Computed values

| crystal | case | method | remark | result |
|---|---|---|---|---|
| germanium (100) surface in the 2×1 reconstruction with one hydrogen atom at each end of every dimer | etch step (*Ge)2(*GeH)Ge(CH3) + HCl(g) → (*Ge)2GeCl(CH3) + *GeH2 (HCl breaking the Ge-Ge dimer bond), 1.28 nm² cell | transition-state theory on RPBE//r²SCAN+rVV10 | r2SCAN+rVV10 missed its lab check on barriers | log₁₀ of the barrier-crossing rate (s⁻¹ per free site) from the gas phase at 25 °C and 1 Torr -21.9; log₁₀ of the barrier-crossing rate (s⁻¹ per free site) from the gas phase at 250 °C and 1 Torr -11.1; log₁₀ of the barrier-crossing rate (s⁻¹ per free site) from the gas phase at 600 °C and 1 Torr -5.2 |
| α-cristobalite SiO2(101) at a hydroxyl coverage of 4.9 nm⁻² (one OH per silanol Si) | reaction O-W(NtBu)2(NMe2)* + H2S → O-W(NtBu)2(SH)* + HNMe2 (co-reactant's ligand exchange; following O-H* + W(NtBu)2(NMe2)2 → O-W(NtBu)2(NMe2)* + HNMe2; the grafted W is bonded to one O of the surface), 1.63 nm² cell | transition-state theory on rev-vdW-DF2//r²SCAN+rVV10 | r2SCAN+rVV10 missed its lab check on barriers; a lower path may exist | log10 of the barrier-crossing rate in s⁻¹ per vacant site from the gas phase at 100 °C and 1 Torr -5.0; log10 of the barrier-crossing rate in s⁻¹ per vacant site from the gas phase at 200 °C and 1 Torr -3.4; log10 of the barrier-crossing rate in s⁻¹ per vacant site from the gas phase at 300 °C and 1 Torr -2.3; log10 of the barrier-crossing rate in s⁻¹ per vacant site from the gas phase at 400 °C and 1 Torr -1.5; base-10 log of the elementary-step rate constant, in s⁻¹, from the adsorbed initial state at 100 °C -0.6; base-10 log of the elementary-step rate constant, in s⁻¹, from the adsorbed initial state at 200 °C 2.2 |